Calculated properties

With TPSS, we obtain for Pb6S4SeTe (Cm) a theoretical widest band gap in the vicinity of the Fermi level of 0.974 eV and a theoretical ε(lowest unoccupied) − ε(highest occupied) of 0.974 eV.
With GGA-PBEsol, we obtain for Ir8Al (I4/mmm) a volume per atom of 14.1 Å^3/atom.
With HSE06, we obtain for the (11-20) surface plane of ZrNb3N4 (P-6m2) (4.5 Å film) an electronic DOS in a window of about ±0.2 eV centered on the Fermi energy of 0.497 states/eV per atom.
With r²SCAN, we obtain for Sr2CaP2O8 (R-3m) a me* of 0.53 m₀.
With HISS, we obtain for a neutral Ir-on-Mg antisite in Mg3Y3IrAgCu (P3) (27-atom cell) an electronic DOS in a window of about ±0.4 eV centered on the Fermi energy of 0.567 states/eV per atom.
Calculations on a neutral vacant iridium site (Va_Ir) in IrCuIn4 (Fmmm) (24-atom cell) with HSE06 yield an electronic DOS in a window of about ±0.4 eV centered on the Fermi energy of 0.403 states/eV per atom.
Calculations on the (100) surface plane of MoIr2 (Pnma) (9.5 Å film) with HSE06 yield an electronic DOS in a window of about ±0.2 eV centered on the Fermi energy of 0.568 states/eV per atom.
With r²SCAN, we obtain for Ga4Al3P7 (I-4m2) a theoretical widest band gap in the vicinity of the Fermi level of 1.903 eV and a theoretical ε(lowest unoccupied) − ε(highest occupied) of 1.903 eV.
With HISS, we obtain for a neutral Pt vacancy (site 3 of 3) in Ca2Pt4Ga3Al (P-4m2) (30-atom cell) an electronic DOS in a window of about ±0.4 eV centered on the Fermi energy of 0.348 states/eV per atom.
Calculations on a neutral Sb-on-Br antisite in Sr3SbBr3 (Pm-3m) (28-atom cell) with PBEsol+SOC (remark: doubtful: the moment doesn't fit the electron count, so bands are partly filled on this k-mesh) yield a net spin magnetization integrated over the cell of 1.77 μ_B, a largest local spin magnetic moment μ_spin of 0.421 μ_B and a largest single-atom μ_orb (magnitude) of 0.123 μ_B.
With GGA-PBEsol, we obtain for NbCrTe5 (P21/m) a volume per atom of 26.1 Å^3/atom.
Calculations on an ultrathin sheet of InGaSe3 (Cmc21) (2 layers) with r2SCAN+D3(BJ) yield an ionization energy of 6.45 eV.
Calculations on a neutral vacant indium site (Va_In) in ordered LiInS0.5Te1.5 (C2) (32-atom cell) with GGA-PBEsol yield a net spin magnetization integrated over the cell of 1 μ_B and a largest local spin magnetic moment μ_spin of 0.253 μ_B.
With HSE06, we obtain for a neutral Cu vacancy (site 1 of 2) in YbCu2 (P63/mmc) (36-atom cell) (remark: doubtful) an electronic DOS in a window of about ±0.4 eV centered on the Fermi energy of 0.402 states/eV per atom.
With r²SCAN, we obtain for Bi substituting for Po in YPo (Fm-3m) (12.5% Bi) a lattice constant a of 6.340 Å, a mean dopant–neighbour distance over the 6 closest atoms of 3.059 Å and a change in cell volume per atom of 0.165 %.
Calculations on Ti3VC2N2 (C2/m) with r2SCAN+D3(BJ) yield a theoretical band-gap energy of 0.00 eV.